First-principles data

Crystal; System; Method; Remark; Result
reaction Al(CH3CH(CH2)CH3)Cl2* → AlCl2* + CH3CH(CH2)CH3* on Al/Cu-terminated η2-CuAl(001) (axes b < c < a); -; optB88-vdW//rev-vdW-DF2; the same calculation in rev-vdW-DF2 missed its lab check; "activation barrier from the adsorbed reactant 0.58 eV; energy of the transition state relative to the gas-phase reactant -1.75 eV"
the reaction Ir(MeCp)(cod)* → Ir(MeCp)* + cod* on Ir(111) precovered with 0.6 (MeCp) per nm²; 1.61 nm² cell, cod: 1,5-cyclooctadiene; optB88-vdW//rev-vdW-DF2; "the same calculation in rev-vdW-DF2 missed its lab check on clean surfaces' barriers; DFT didn't follow the whole path"; "activation barrier from the adsorbed reactant 1.96 eV; energy of the transition state relative to the gas-phase reactant 0.60 eV"
decomposition of WBr5* to WBr4* + Br* over silicon-terminated tetragonal WSi2(112) with preadsorbed hydrogen (7.2 atoms/nm²); A = 1.24 nm²; RPBE//rev-vdW-DF2; "the layer rearranges into a higher form than its reference, and a lower one may exist; the reactant is unbound in this method, so this means little; the top lies below the separated reactants or products"; activation barrier from the adsorbed reactant -0.07 eV
cyclo[CH(SiI2)CHCHCHCH]* → cyclo[CH(SiI)CHCHCHCH]* + I* on Si/Ti-terminated Ti5Si3(0001); -; optB88-vdW//rev-vdW-DF2; "the same calculation in rev-vdW-DF2 missed its lab check; the surface itself rearranges; the program warned about an electronic state"; activation barrier from the adsorbed reactant 0.57 eV
reaction C2H6* → 2 CH3* on Sc/Si-terminated ScSi(010) (axes c < a < b); -; RPBE//rev-vdW-DF2; -; "activation barrier from the adsorbed reactant 2.37 eV; energy of the transition state relative to the gas-phase reactant 2.44 eV"
reaction RhCp(CO)2* → Rh(cyclo[CCHCHCHCH])(CO)2* + H* on Rh(111) precovered with 7.6 CO per nm²; A = 1.57 nm²; optB88-vdW//rev-vdW-DF2; the same calculation in rev-vdW-DF2 missed its lab check on clean surfaces' barriers; "activation barrier from the adsorbed reactant 1.32 eV; energy of the transition state relative to the gas-phase reactant -1.59 eV; energy of the transition state less that on the clean surface, both relative to the gas 0.84 eV"
reaction COH* → OH* + C* on Al/Cu-terminated θ-CuAl2(101); -; r2SCAN+rVV10//rev-vdW-DF2; the same calculation in rev-vdW-DF2 missed its lab check; activation barrier from the adsorbed reactant 0.15 eV
reaction Co(acac)3* → Co(CH3C(O)CHC(CH2)O)(acac)2* + H* on Si-terminated CoSi2(111) precovered with 2.0 acac per nm²; 1.49 nm² cell, acac: acetylacetonate; r2SCAN+rVV10//rev-vdW-DF2; the same calculation in rev-vdW-DF2 missed its lab check on clean surfaces' barriers; "activation barrier from the adsorbed reactant 1.25 eV; energy of the transition state relative to the gas-phase reactant 0.24 eV"
reaction Mo((CH3)3CN)2(N(CH3)2)2* → Mo(CH3C(CH2)(CH3)N)((CH3)3CN)(N(CH3)2)2* + H* on Mo(110) precovered with 5.7 CH3 per nm²; A = 1.75 nm²; rev-vdW-DF2; "this method missed its lab check on clean surfaces' barriers; getting through the layer probably has a higher barrier"; "activation barrier from the adsorbed reactant 0.94 eV; energy of the transition state relative to the gas-phase reactant 0.10 eV"
reaction Hf(N(CH3)2)3(NH3)(Cp)* → Hf(HN(CH3)2)(N(CH3)2)2(NH2)(Cp)* on Hf/N-terminated HfN(100); -; RPBE//rev-vdW-DF2; a much lower path may exist; activation barrier from the adsorbed reactant 1.23 eV
the reaction Si3H8* → SiH3SiH2* + SiH3* on Si-terminated Mo3Si(110) precovered with 3.7 N(CH3)2 per nm²; 1.35 nm² cell; RPBE//rev-vdW-DF2; "the layer rearranges into a higher form than its reference, and a lower one may exist; an adsorbate has partly split; the search may have missed a lower arrangement of the layer"; "activation barrier from the adsorbed reactant 0.38 eV; reverse activation barrier from the separately adsorbed products 0.77 eV"
reaction Al(CH3)3* → Al(CH3)2* + CH3* on Al-terminated γ-TiAl(110) precovered with 17.5 Al per nm²; A = 1.37 nm²; rev-vdW-DF2; "this method missed its lab check on clean surfaces' barriers; an adsorbed state may be short-lived"; "activation barrier from the adsorbed reactant 0.06 eV; reverse activation barrier from the separately adsorbed products 0.14 eV"
bond scission of adsorbed CH3N(CH)CH2 that gives CH3N(CH)CH* and H* on platinum (111); -; r2SCAN+rVV10//rev-vdW-DF2; the same calculation in rev-vdW-DF2 missed its lab check; activation barrier from the adsorbed reactant 0.71 eV
the reaction H2* → 2 H* on Si-terminated C54-TiSi2(111) precovered with 17.6 H per nm²; 1.36 nm² cell; optB88-vdW//rev-vdW-DF2; "the same calculation in rev-vdW-DF2 missed its lab check on clean surfaces' barriers; the surface itself rearranges; the layer has a lower arrangement that the search missed; the barrier may be too high, as the path starts above the reactants' lowest state; the layer rearranges into a higher form than its reference, and a lower one may exist; the search may have missed a lower arrangement of the layer; may include a further rebuilding of the surface; DFT didn't follow the whole path"; "activation barrier from the adsorbed reactant 0.61 eV; reverse activation barrier from the separately adsorbed products 0.96 eV"
reaction Ni(dmap)2* → Ni(CH3N(CH3)CH2C(CH3)O)(dmap)* + H* on Ni/Si-terminated NiSi(111) precovered with 5.2 Cl per nm²; 1.54 nm² cell, dmap: 1-dimethylamino-2-propoxide; r2SCAN+rVV10//rev-vdW-DF2; "the same calculation in rev-vdW-DF2 missed its lab check on clean surfaces' barriers; the layer rearranges into a higher form than its reference, and a lower one may exist; the search may have missed a lower arrangement of the layer"; "activation barrier from the adsorbed reactant 1.63 eV; energy of the transition state relative to the gas-phase reactant -1.29 eV"
reaction PH* → H* + P* on Mo/Si-terminated tetragonal MoSi2(110); -; RPBE//rev-vdW-DF2; the saddle is mainly another motion than the bond's breaking; activation barrier from the adsorbed reactant 0.18 eV